DFT results

[r²SCAN] HfMo2Mn9 in Cm: bulk modulus = 90 GPa
[r²SCAN] Mn3CoN4 in I-42m: bulk modulus = 161 GPa